DFT results

2×1-reconstructed (100) face of silicon with one hydrogen atom chemisorbed on every dimer atom, band of the Si-H stretch of SiH bonded to three Si (one mode per cell) at the reacting site before the step Si-H* + AlMe3 → Si-AlMe2* + CH4, 1.2 nm² cell
functional: PBEsol
remark: not checked against measurements
integrated IR absorption intensity per cell, polarised along the surface normal: 13 km/mol

OH-terminated amorphous SiO2 (4.1 OH nm⁻²), band of the umbrella of CH3 bonded to Si (2 modes per cell) at the reacting site after the step O-H* + SiMe3Cl → O-SiMe2Cl* + CH4, 1.5 nm² cell
functional: PBEsol
remark: not checked against measurements; one small patch, and a learned potential made the glass; the product may have lower forms; rough, from few k-points
infrared intensity per cell, sum of the two in-plane polarizations: 53 km/mol